Q: What does DFT-r2SCAN give for tetragonal GaNi6Se2 (I4mm)?
A: The calculated band gap is 0.00 eV.